* SnAu2BaSe3S in P1: DFT-PBEsol (remark: doubtful) CBM effective mass 0.47 m_e
* SrZnO2 (strontium zinc oxide) in Pna2_1: DFT-PBEsol CBM effective mass 0.34 m_e
* PtMnS2O8 in C2/m: DFT-PBEsol (remark: doubtful) CBM effective mass 2.79 m_e
* Al8GaInAs8Sb2 in Pm: DFT-PBEsol CBM effective mass 0.08 m_e
* LaAuS2 in C2/m: PBEsol+D3(BJ) CBM effective mass 0.42 m_e
* Bi5As3Se12 in Pm: DFT-PBEsol (remark: doubtful: it relaxed to a cell whose proportions differ from the given one's by over 8%) CBM effective mass 0.26 m_e
* ScAgZrS4 in Imma: DFT-PBEsol CBM effective mass 0.20 m_e
* In2GaAl2B3P8 in P222: MGGAC (remark: doubtful) CBM effective mass 0.55 m_e